First-principles data

ωB97M-V/SMD//B3LYP-D4 run on the aqueous cleavage of the In-O bond of InF2(H2O)-OIn(OH)2(H2O) (a cluster model of In2O3) by acid hydrolysis with H3O⁺, 3 further explicit waters, etchant at 1 mol/L, hydrolysis (remark: this method missed its lab check; the metal has fewer neighbors than in many solids, so may react far more easily than its film; the metal may hold too few waters; ωB97M-V's barriers on metals are below measured ones; forms with a further bridge, which can be much lower, were left out) finished: Gibbs energy barrier at 25 °C (largest rise from the reactants or any minimum reached first) = 53.3 kJ/mol, log10 of the Eyring rate per bond in s⁻¹ (25 °C, 1 mol/L of etchant) = 3.5